Calculated properties

Task: estimate the DFT (r2SCAN) result for LiSr2OsN4 (P21/m).
Answer: mean Bader basin volume (Li) 3.3 Å³, mean Bader basin volume (Sr) 17.0 Å³, mean Bader basin volume (Os) 13.5 Å³ and mean Bader basin volume (N) 16.9 Å³

Q: What does r²SCAN+rVV10 give for LaMnSe3 (P21/c)?
A: The elastic constant (C44) is 24.8 GPa, the elastic constant (C55) is 25.7 GPa, the elastic constant (C66) is 20.4 GPa, the elastic constant (C15) is -2.1 GPa, the elastic constant (C25) is -6.9 GPa and the elastic constant (C35) is -0.7 GPa.

Task: estimate the DFT (r2SCAN) result for Am3SbO7 (P-1).
Answer: volume 14 Å³/atom

Task: estimate the DFT (r2SCAN) result for TaW2 (Cmcm).
Answer: states at the Fermi level 0.39 per eV per atom